{"compound": "HfF4(100) surface", "system": "reaction HfH3* + F* + SiH4(g) → HfH4* + SiH3F(g) at a top Hf atom (originally bonded to 6 F), 1.52 nm² cell", "method": "ωB97M-V//r2SCAN+rVV10", "remark": "not checked against measurements", "energy of reaction for ligand uptake [eV]": 0.99}
{"compound": "amorphous HfF4", "system": "reaction HfCl3* + F* + SiCl4(g) → HfCl4* + SiFCl3(g) at a top Hf atom (originally bonded to 6 F), 1.39 nm² cell", "method": "r2SCAN+rVV10", "remark": "not checked against measurements; a state may be metastable; one site of one small amorphous model", "energy of reaction for ligand uptake [eV]": 0.26}
{"compound": "NiCl2(10-14) surface", "system": "reaction Ni(NMe2)* + Cl* + HNMe2(g) → Ni(NMe2)2* + HCl(g) at a top Ni atom (originally bonded to 5 Cl), 1.44 nm² cell", "method": "r2SCAN+rVV10", "remark": "not checked against measurements", "energy of reaction for ligand uptake [eV]": 0.90}
{"compound": "fluorinated (-111) surface of monoclinic HfO2 with 18.3 F atoms per nm²", "system": "reaction Hf(NMe2)2* + F* + Ga(NMe2)3(g) → Hf(NMe2)3* + GaF(NMe2)2(g) at a top Hf atom (originally bonded to already come out onto the surface, 6.3 Å from its site, and has 6 F), in a rebuilt form of the surface, 1.31 nm² cell", "method": "RPBE//r2SCAN+rVV10", "remark": "not checked against measurements; the surface has many rebuilt forms, and lower ones may exist; the surface is metastable, as it has a lower form", "energy of reaction for ligand uptake [eV]": 0.30}